DFT results

[transition-state theory on optB88-vdW//r2SCAN+rVV10] a-SiO2 with an OH site density of 4.1 sites/nm², bis(ethylcyclopentadienyl)ruthenium adsorbed on a full inhibitor layer of hexamethyldisilazane (bound by SiMe3(NHSiMe3) + H* → SiC3H9* + SiC3H11N; 2.8 per nm²), less one molecule per cell,, surface cell area 1.45 nm², p = 10 Pa (remark: not checked against measurements; one patch of a glass that a learned potential made; the slab has a lower form; with estimated vibrations): log10 θeq of the intact molecule at 250 °C, neglecting reactions = -5.6